Calculated properties

Mg2La3Ga9 in C2/m, neutral Mg-on-Ga antisite defect (3-fold site), cell size N_atoms = 28 by HISS -> electronic DOS in a window of about ±0.4 eV centered on the Fermi energy 0.300 states/eV per atom
1T-NbS2 in P-3m1, Zn substituting for Nb, 11.1% Zn doping by MVS -> electronic DOS in a window of about ±0.4 eV centered on the Fermi energy 0.428 states/eV per atom
W3VS6Se2 in Imm2, neutral S-on-Se antisite defect, cell size N_atoms = 24 by r2SCAN+D3(BJ) -> electronic DOS in a window of about ±0.4 eV centered on the Fermi energy 0.284 states/eV per atom
Pd2AuSnSb in P3m1 by HSE06 -> electronic DOS in a window of about ±0.4 eV centered on the Fermi energy 0.305 states/eV per atom
Mg3ZrIr4 in P4/mmm, Pt substituting for Ir, 1 in 16 by PBEsol -> electronic DOS in a window of about ±0.4 eV centered on the Fermi energy 0.366 states/eV per atom
V2W6CN7 in P3m1, P substituting for N (site 7 of 7), 14.3% P by HSE06 -> electronic DOS in a window of about ±0.4 eV centered on the Fermi energy 0.329 states/eV per atom
CaLa2Zn3 in P4/mmm, Cd substituting for Zn (next to 4 Ca and 4 La), 1 in 12 by TASK -> electronic DOS in a window of about ±0.4 eV centered on the Fermi energy 0.654 states/eV per atom
anticotunnite Mg2Si, Ga substituting for Si, substituted fraction x = 1/16 by HISS -> electronic DOS in a window of about ±0.4 eV centered on the Fermi energy 0.156 states/eV per atom
La2Ir3PtSn4 in P-4m2 by r²SCAN -> electronic DOS in a window of about ±0.4 eV centered on the Fermi energy 0.611 states/eV per atom
PdCuIn4 in P4/mmm by r²SCAN (remark: doubtful) -> electronic DOS in a window of about ±0.4 eV centered on the Fermi energy 0.345 states/eV per atom, polycrystalline shear modulus in the Voigt-Reuss-Hill approximation 33.52 GPa, Young's modulus (Voigt–Reuss–Hill average) 88.11 GPa, ν_VRH 0.314, polycrystalline longitudinal sound velocity 3.892 km/s, transverse acoustic velocity v_T in polycrystalline form 2.026 km/s
Ta4IrC2 in P21/m, neutral Ta vacancy (3-fold site), 28-atom cell by PBEsol -> electronic DOS in a window of about ±0.4 eV centered on the Fermi energy 0.491 states/eV per atom
Ca2Ru3CoB4 in P-4m2, Cu substituting for Ru (site 3 of 3), substituted fraction x = 1/12 by r2SCAN+rVV10 -> electronic DOS in a window of about ±0.4 eV centered on the Fermi energy 0.422 states/eV per atom
Y2RhSi3 in P63/mmc, Lu substituting for Y (next to 12 Si), substituted fraction x = 1/8 by PBEsol -> electronic DOS in a window of about ±0.4 eV centered on the Fermi energy 0.309 states/eV per atom
Rh2Sb in Pnma, (100) surface, 8.5 Å film by PBEsol -> electronic DOS in a window of about ±0.4 eV centered on the Fermi energy 0.876 states/eV per atom
Ta2Co in I4/mcm, Zr substituting for Ta, substituted fraction x = 1/16 by r²SCAN -> electronic DOS in a window of about ±0.4 eV centered on the Fermi energy 0.888 states/eV per atom
VZn2CdGa3 in C2/m by r2SCAN+SOC -> electronic DOS in a window of about ±0.4 eV centered on the Fermi energy 0.305 states/eV per atom
K3ZrNb2O9 in P-3m1 by EV93 -> electronic DOS in a window of about ±0.4 eV centered on the Fermi energy 0.422 states/eV per atom
Ti7NbN8 in R-3m by PBEsol -> electronic DOS in a window of about ±0.4 eV centered on the Fermi energy 0.410 states/eV per atom
Cs2WClBr5 in I4mm, Na substituting for Cs, substituted fraction x = 1/8 by r²SCAN -> electronic DOS in a window of about ±0.4 eV centered on the Fermi energy 0.847 states/eV per atom
Ti2Au2AlIn in Amm2 by HSE06 (remark: doubtful: the average over energy may be far from the value at the Fermi level itself, and can even change the other way) -> electronic DOS in a window of about ±0.4 eV centered on the Fermi energy 0.520 states/eV per atom
Sc2Cu2Bi in P4/mbm, neutral missing Cu atom, cell size N_atoms = 30 by r²SCAN -> electronic DOS in a window of about ±0.4 eV centered on the Fermi energy 0.549 states/eV per atom
Cu2HfAs2 in P-3m1 by HSE06 -> electronic DOS in a window of about ±0.4 eV centered on the Fermi energy 0.110 states/eV per atom
Ti13Si3 in Pmm2, neutral missing Si atom (site 1 of 3), cell size N_atoms = 32 by HSE06 -> electronic DOS in a window of about ±0.4 eV centered on the Fermi energy 0.606 states/eV per atom
Hf3GaC2 in P63/mmc, neutral Ga-on-C antisite defect, cell size N_atoms = 36 by r²SCAN -> electronic DOS in a window of about ±0.4 eV centered on the Fermi energy 0.277 states/eV per atom